Calculated properties

Task: estimate the PBE0-D3(BJ)//ωB97X-D3(BJ) result for the gas-phase dissociative electron attachment e⁻ + Hf(CH2Ph)Cl3 → HfCl3⁻ + CH2Ph (remark: not checked against measurements).
Answer: thermochemical threshold E_th(0 K) 1.73 eV

Task: estimate the B2GP-PLYP-D3(BJ)//ωB97X-D3(BJ) result for the gas-phase dissociative electron attachment e⁻ + Ti(vinyl)4 → Ti(vinyl)3⁻ (rearranged) + C2H3 (remark: not checked against measurements; a ground state's spin is unsure).
Answer: thermochemical threshold E_th(0 K) 2.35 eV

Q: What does PBE0-D3(BJ)//ωB97X-D3(BJ) give for the gas-phase dissociative ionization e⁻ + ZnEt2(OH2) → ZnEt(OH2) + C2H5⁺ + 2 e⁻ (remark: not checked against measurements)?
A: The thermochemical threshold E_th(0 K) is 10.92 eV.

Task: estimate the PBE0-D3(BJ)//ωB97X-D3(BJ) result for the gas-phase ion-pair formation e⁻ + ZnH(hmds) → Zn(hmds)⁺ + H⁻ + e⁻ (hmds: bis(trimethylsilyl)amido) (remark: not checked against measurements).
Answer: thermochemical threshold E_th(0 K) 10.00 eV